r²SCAN on r²SCAN+rVV10 geometries run on vacancy on the O sublattice at the 180° ferroelectric domain wall on (100) in polar orthorhombic (Pca2₁) HfO₂, 3-coordinate O site, defect at (0.25, 0.75, 0.25) of the nonpolar prototype cell, charge state +2, one per 51 Å² of a wall that preserves the tetragonal pattern and polar-layer registry and moves with each O staying in its cation tetrahedron (remark: not checked against measurements; depends on the cell's width) finished: barrier for the same area of wall without the defect = 0.321 eV
PBEsol on r²SCAN+rVV10 geometries run on vacancy of O at the 180° domain wall on (11-20) in R3c LiNbO3, Y domain wall, defect in charge state +2 at fractional (0.25, 0.625, 0.875) of the non-polar rhombohedral parent cell, 82 Å² of wall area per defect (remark: not checked against measurements) finished: barrier for the same area of wall without the defect = 0.172 eV